1. O vacancy with added S near the interface of amorphous Al$_{2}$O$_{3}$ on β-Ga$_{2}$O$_{3}$($\bar{2}$01), a-Al$_{2}$O$_{3}$ side of interface 1, d = 1.1 Å: HISS (remark: one site in one model; a metastable level in HSE06; the passivant doesn't stay bonded at the defect; includes a wider rearrangement of the stack; its depth differs with its charge; the same calculation in HSE06 missed its lab check) defect transition energy (+6/+5) measured upward from the top of the β-Ga$_{2}$O$_{3}$ valence band 3.69 eV
2. H_i near the interface between amorphous SiO$_{2}$ and β-Ga$_{2}$O$_{3}$(010), 0.0 Å into the β-Ga2O3 from interface 2, bonded to 1 O at charge +1, bonded to 1 Ga at charge -1: TASK (remark: one site in one model; a metastable level in HSE06; the H stays a proton, with its electrons on the stack's own atoms; the same calculation in HSE06 missed its lab check) defect transition energy (+1/0) measured upward from the top of the β-Ga$_{2}$O$_{3}$ valence band 3.89 eV, defect transition energy (0/-1) measured upward from the top of the β-Ga$_{2}$O$_{3}$ valence band 3.29 eV